compound, symmetry, functional, remark, ΔHf [eV atom⁻¹], measured
In2Ga2Se3S, Fmm2, r²SCAN, -, -0.6, -
Mo2 S3 Se3 Sn1, P3m1, HSE06+D3(BJ), doubtful: it includes the strain energy of another functional's geometry, -0.5, -
Gd2 S2 Te1, P-3m1, r²SCAN, -, -2.1, -
Ba2 O4 Ta1, I4/mmm, r²SCAN+rVV10, -, -3.1, -
NiSiS, Pca21, r²SCAN, -, -0.5, -
Ir1 Si1, P21/c, r²SCAN, -, -0.7, Ir1 Si1 (Pnma): formation enthalpy -133.89 kJ/mol
Se1 Te1 Tl1 Y1, P-6m2, LDA, -, -1.2, -
B3 Cr1, R-3m, PBEsol, -, -0.3, -
Au2 S1 Si1 Te2, I4mm, PET-OMat-S (machine-learned potential), -, 0.1, -
ordered Ge0.8Si0.2C, R3m, SevenNet-0 (machine-learned potential), doubtful: it includes the strain energy of another functional's geometry, 0.8, -
ordered GeSe0.8Te0.2, Immm, r²SCAN, -, -0.1, -
Au1 Sc1 Sn1, P-62m, r²SCAN, -, -0.7, -
As1 Co1 Pt1, F-43m, PET-OMat-S (machine-learned potential), -, -0.1, -
Co1 Ir2 Mo1, Cmcm, r²SCAN, doubtful: it includes the strain energy of another functional's geometry, -0.2, -
HfGe7N8O4, Imm2, MACE-MPA-0 (machine-learned potential), -, -0.7, -
ordered Sn0.4Ge0.6Te, R-3m, r²SCAN, -, -0.1, -